Computed values

Calculations on CuInS4Sn (Imma, orthorhombic) with r2SCAN meta-GGA yield a net magnetic moment μ of 0.00 μB per atom.
With r2SCAN meta-GGA, we obtain for Zr3InC (Pm-3m) a net magnetic moment μ of 0.00 μB per atom.
With r2SCAN meta-GGA, we obtain for Li4Bi2O5 (Cmcm) a ρ of 6.22 g/cm3, an E_hull (compound itself excluded from the hull) of 48 meV/atom and a cohesive energy E_c of 3.95 eV atom⁻¹.
Calculations on orthorhombic perovskite lanthanum gallium oxide with HSE06 hybrid DFT yield a calculated band gap of 5.45 eV. When it is measured, the band gap is 4.4 eV (orthorhombic perovskite).
With r2SCAN meta-GGA, we obtain for Na2O6SbTa (P21/m, monoclinic) (remark: without LO-TO splitting) a highest optical phonon frequency at Γ of 920 1/cm.
Calculations on CN2Zr3 (I4/mmm, tetragonal) with r2SCAN meta-GGA yield a calculated band gap of 0.00 eV.
With r2SCAN meta-GGA, we obtain for Ba2BiPdS (P63/mmc, hexagonal) a ratio of the second-smallest to the smallest plasma frequency of 12.6.
With DFT (PBEsol), we obtain for lithium tungsten oxide (P-1, triclinic) a calculated E_g (direct) of 3.44 eV.
With r2SCAN meta-GGA, we obtain for B10Mg3 (C2/m, monoclinic) a net magnetic moment μ of 0.00 μB per atom.
Calculations on Ag2AlBS4 (Pc, monoclinic) with r2SCAN meta-GGA yield a ρ of 4.23 g/cm3, an E_hull (compound itself excluded from the hull) of 33 meV/atom and a cohesive energy E_c of 4.03 eV atom⁻¹.
Calculations on Mg2PtZn (Fm-3m, cubic) with r2SCAN+rVV10 yield a heat of formation of -0.52 eV atom⁻¹.
Calculations on RbS2Sb (C2/c, monoclinic) (gap: HSE06, wavelength: 589, thickness: 500) with r2SCAN with independent particles and HSE06's gap, at long wavelengths yield an independent-particle refractive index in the long-wavelength limit of 2.26 and a Δn(ω→0) in the IPA of 0.558.
With r2SCAN+rVV10, we obtain for BaI6Pb2 (P-31m, trigonal) a ρ of 5.32 g/cm3, an E_hull (compound itself excluded from the hull) of 40 meV/atom and a cohesive energy E_c of 3.05 eV atom⁻¹.
Calculations on GeOsSe (P21/c) with r2SCAN+rVV10 yield a heat of formation of -0.16 eV atom⁻¹.
Calculations on cobalt arsenic sulfide (Pmn21, orthorhombic) with r2SCAN meta-GGA yield a heat of formation of -0.48 eV atom⁻¹.
Calculations on ilmenite-type zinc metasilicate (R-3, rhombohedral) with r2SCAN meta-GGA yield a r2SCAN BTE coherent share of κ_lat at 300 K of 4 %, a ratio of maximum to minimum directional lattice thermal conductivity at 300 K from the Boltzmann transport equation with the r2SCAN functional of 1.72, a 300 K lattice thermal conductivity (LTC) in the lowest-κ direction from r2SCAN Boltzmann transport calculations of 8.51 W m⁻¹ K⁻¹, an average frequency-normalised phonon broadening at 300 K at the r2SCAN level of 1.4 %, a lattice contribution to the thermal conductivity at 300 K, maximized over direction (Boltzmann equation, r2SCAN functional) of 14.67 W m⁻¹ K⁻¹ and a phonon mean free path at which the normalized cumulative κ_L reaches 0.5 (BTE with r2SCAN, T = 300 K) of 46.7 nm.
With isotropic Eliashberg theory in PBEsol, we obtain for C3RhTi4 (R-3m, rhombohedral) a T_c (isotropic Migdal–Eliashberg) of 0.0 K.
Calculations on HgPtS2 (I41/a, tetragonal) with r2SCAN+rVV10 yield a ρ of 9.48 g/cm3 and a cohesive energy E_c of 3.59 eV atom⁻¹.
Calculations on CaF6Te (P1, triclinic) with r2SCAN+rVV10 yield a mean refractive index change per unit pressure of 31.58 10⁻³ per GPa, a maximum acousto-optic figure of merit M_2 for longitudinal waves of 21.21 10⁻¹⁵ s³/kg and a max. Brillouin FOM (n⁷p²/ρv) of 274.6 10⁻⁹ m² s/kg.
Calculations on O12Rb4SbTa3 (C2, monoclinic) with r2SCAN, of the electrons alone, at long wavelengths yield a refr. index of 1.827 and a birefringence magnitude of 0.121.
With linear response in PBEsol, we obtain for hafnium monophosphide (Fm-3m, cubic) a dimensionless e-ph coupling constant of 0.67.
Calculations on wurtzite magnesium telluride with r2SCAN+rVV10 yield a ρ of 3.77 g/cm3, an E_hull (compound itself excluded from the hull) of -493 meV/atom and a cohesive energy E_c of 3.19 eV atom⁻¹. In the lab, MgTe (P63mc) shows a density of 3.85 g/cm³ (wurtzite). In the lab, MgTe (phase not stated) shows a cohesive energy of 571 kJ/mol (heats of formation).
With r2SCAN meta-GGA, we obtain for N2SrTa (P63/mmc, hexagonal) an atomic volume of 13.1 Å^3/atom.
With anisotropic Eliashberg theory in PBEsol, we obtain for Al5LiNi (P4/mmm, tetragonal) an anisotropic Eliashberg T_c of 0.0 K.